First-principles data

Crystal & Space group & System & Method & Remark & Result \\
\hline
LuNa₂GaS₄ & I-4 & - & PET-OMat-S (machine-learned potential) & - & Voigt–Reuss–Hill shear modulus 8.17 GPa; polycrystalline Young's modulus (Hill) 22.45 GPa; second-order elastic constant C11 53.75 GPa; second-order elastic constant C12 25.79 GPa; second-order elastic constant C13 28.91 GPa; second-order elastic constant C33 26.47 GPa \\
Cu₄Sn & I4/m & -0.8% biaxial strain in the (001) plane & r2SCAN meta-GGA & - & electronic density of states near the Fermi level (within about 0.2 eV) 0.247 states/eV per atom; energy difference ΔE with respect to the unstrained lattice 0.537 meV/atom; ⟨σ∥⟩ (tension positive) -1.048 GPa \\
YPtSn & P6₃mc & - & r2SCAN+SOC & - & electronic density of states near the Fermi level (within about 0.2 eV) 0.575 states/eV per atom \\
Zn2CdHgS3Se & Pm & +2.4% biaxial strain in the (001) plane, other dimensions held & GLLB-SC & - & calculated lowest direct bandgap 1.262 eV \\
MgPd₅ & Cmmm & +2.4% biaxial strain in the (001) plane, other dimensions held & r2SCAN meta-GGA & - & mean NN distance 2.792 angstrom; shortest bond length from Pd to its first coordination sphere 2.792 angstrom; maximum first-shell bond length around palladium 2.835 angstrom \\
Ga₃PAs₂ & Cmc2₁ & - & r2SCAN meta-GGA & - & minimum optical phonon frequency ω_min at the Γ point (imaginary modes negative) 66.49 cm^-1; average κL at 300 K 33.32 W/m-K; average κL at 300 K (isotopically pure) 34.08 W/m-K \\
Pb₂CdSTe₂ & P-3m1 & - & PET-OMat-S (machine-learned potential) & without LO-TO splitting & top zone-centre optical mode 173 cm^-1 \\
Mo2IrRu5Al4 & I4/mmm & - & r2SCAN meta-GGA & - & electronic density of states near the Fermi level (within about 0.4 eV) 0.442 states/eV per atom; largest normal-mode wavenumber at the simulation cell's Brillouin-zone center 393.4 cm^-1; alloy formation enthalpy from the P4/mmm parent compounds MoIr₃Al₂ and MoRu₃Al₂ -25.36 meV/atom \\
Tl₂PdO₂ & Cmc2₁ & - & DFT (PBEsol) & - & bulk elastic modulus 29 GPa \\
Ag₂AsS₃ & Imm2 & -4.5% biaxial strain in the (100) plane, other dimensions held & r2SCAN meta-GGA & - & energy difference ΔE with respect to the unstrained lattice 32.73 meV/atom; ⟨σ∥⟩ (tension positive) -5.678 GPa \\
PbHgSeTe & P3m1 & - & HSE06 hybrid DFT & - & formation energy -0.28 eV per atom \\
Ba₃SeTe₂ & Immm & - & r2SCAN meta-GGA & - & minimum optical phonon frequency ω_min at the Γ point (imaginary modes negative) 58.56 cm^-1 \\
ScRh₂NiB & P4/mmm & +3% biaxial strain in the (110) plane, other dimensions held & DFT (PBEsol) & without LO-TO splitting & top zone-centre optical mode 547 cm^-1 \\
Mg₂Hg₅S₇ & R3m & +1.5% shear strain between [0001] and [1-100] & HSE06 hybrid DFT & - & calculated electronic band gap 0.99 eV \\
ScZnAlO₄ & R3m & - & DFT (PBEsol) & - & second-order elastic constant C33 304.6 GPa; second-order elastic constant C44 63.37 GPa; ν (Hill average) 0.331; isotropic aggregate VP 7.961 km s⁻¹; transverse acoustic velocity vT in polycrystalline form 4.002 km s⁻¹; Debye temperature from elastic constants 604.6 K \\
Fe₃Rh₄Ge & P4/mmm & at 8 GPa & DFT (PBEsol) & - & calculated electronic band gap 0.00 eV \\
Sn6Si3Ge & R3m & - & r2SCAN meta-GGA & - & formation energy 0.12 eV per atom \\
Rh3Sn & I4/mmm & - & rev-vdW-DF2 & doubtful: it includes the strain energy of another functional's geometry & energy per atom referenced to the P63/mmc structure 10.29 meV/atom \\
Ba₂InPO₆ & Fm-3m & +2.25% biaxial strain in the (001) plane & HSE06 hybrid DFT & - & density ρ 6.831 g/cm^3; mean NN distance 2.003 angstrom; shortest bond length from Ba to its first coordination sphere 2.803 angstrom; maximum first-shell bond length around barium 2.855 angstrom; perpendicular strain ε⊥ along the (001) normal -1.831 % \\
K2MoOF5 & I4mm & - & LDA+U+SOC & - & highest spin magnetic moment among all atomic sites 0.883 Bohr magnetons; maximum magnitude of the site-projected orbital moment 0.067 Bohr magnetons \\
Hg₄SSe₃ & P-4m2 & - & PET-MAD-S 1.6 (machine-learned potential) & - & second-order elastic constant C44 20.13 GPa; ν (Hill average) 0.380; isotropic aggregate VP 2.889 km s⁻¹; transverse acoustic velocity vT in polycrystalline form 1.270 km s⁻¹; Debye temperature from elastic constants 139.2 K \\
Sc₂InN & P6₃/mmc & - & HSE03 & - & electronic density of states near the Fermi level (within about 0.2 eV) 0.463 states/eV per atom \\
rutile-type ZrO2 & P42/mnm & +3% biaxial strain in the (001) plane & DFT (PBEsol) & - & energy difference ΔE with respect to the unstrained lattice 22.27 meV/atom; ⟨σ∥⟩ (tension positive) 9.264 GPa \\
Hf₃Al₄B₂ & R32 & - & RPA@r2SCAN & - & formation energy -0.20 eV per atom \\